{"formula": "Sc-Ru-Pd compound Sc₂RuPd", "sg": "No. 123", "xc": "HSE06", "volume [Å³ per atom]": 17}
{"formula": "Ta-W-Mo compound TaW₂Mo", "sg": "No. 71", "case": "at 8 GPa", "xc": "PET-OMAD-S (machine-learned potential)", "volume [Å³ per atom]": 16}